Simulation summary

W2V2S7Se (space group Pm), Cl substituting for S (site 4 of 7), 14.3% Cl by r2SCAN meta-GGA (remark: doubtful) -> DOS within ~0.4 eV of EF 0.247 states/eV per atom
B2 NiAl (space group Pm-3m, no. 221), Zn_{Ni} center, 1 in every 16 substituted by GGA-PBE -> DOS within ~0.4 eV of EF 0.391 states/eV per atom
Pt2CuAl (space group P4/mmm, no. 123), neutral Va_{Pt} center, calculated in a cell of 32 atoms by GGA-PBEsol -> DOS within ~0.4 eV of EF 0.242 states/eV per atom
Ti2CN (space group Cmmm, no. 65) by DFT-LDA -> DOS within ~0.4 eV of EF 0.309 states/eV per atom
W2Mo (space group P-3m1, no. 164) by r2SCAN+SOC -> DOS within ~0.4 eV of EF 0.455 states/eV per atom
IrPtGeSi (space group Pm, no. 6), Zn_{Pt} center (10-fold site), ε_biaxial = -1.5%, strain plane (001) in the ordered-cell basis, Zn doping level 25% by GGA-PBE -> DOS within ~0.4 eV of EF 0.284 states/eV per atom
TiPt2S2Se4 (space group P3m1), As substituting for Se (site 4 of 4), 6.25% As by PBE+D3(BJ) -> DOS within ~0.4 eV of EF 0.364 states/eV per atom
SnGe5Si2 (space group P3m1, no. 156), neutral Va_{Ge} center (site 2 of 5), calculated in a cell of 32 atoms by GFN1-xTB (tight binding) -> DOS within ~0.4 eV of EF 0.102 states/eV per atom
TaNbMoWAs8 (space group Cm, no. 8) by r2SCAN meta-GGA -> DOS within ~0.4 eV of EF 0.309 states/eV per atom, energy of mixing ΔE_mix (reference states: TaNbW2As8 and TaNbMo2As8, both in space group Cm) -0.748 meV/atom
YThN2 (space group P4/mmm) by DFT-LDA -> DOS within ~0.4 eV of EF 0.258 states/eV per atom, energy of mixing ΔE_mix (reference states: ThN and YN, both in space group Fm-3m) 25.28 meV/atom
HfZrTa2Se8 (space group P2/m) by LDA+SOC -> DOS within ~0.4 eV of EF 0.428 states/eV per atom
TaWS2Se2 (space group P-6m2), As substituting for S, 12.5% As by DFT-LDA -> DOS within ~0.4 eV of EF 0.422 states/eV per atom